Simulation summary

KCoCdH6 (P312) by DFT-r2SCAN => formation energy from the elements -0.12 eV atom⁻¹